compound, space group, case, method, result
MoPt2W, #65, -, PBEsol, heat of formation -0.26 eV/atom
MgScTa, #107, on the lattice of MgScZr, LDA+SOC, DOS within ~0.2 eV of EF 0.959 states/eV per atom; mean Fermi speed 2.682 10⁵ m/s
Li2S3SeTa2, #156, -, WC, heat of formation -1.29 eV/atom
CGaHfSc2, #123, -, PBEsol, atomic volume 17.2 Å³/atom